With RPBE, we obtain for interstitial O at the asymmetric 77° grain boundary (9 -5 -4 -3)/(-3 8 -5 -7) in hcp Ru (site ranked 110 of 116 from the most stable by a learned potential, 1.09 solute atoms per nm²) (remark: not checked against measurements) a segregation energy relative to the most stable bulk Ru site (negative = bound) of -0.06 eV.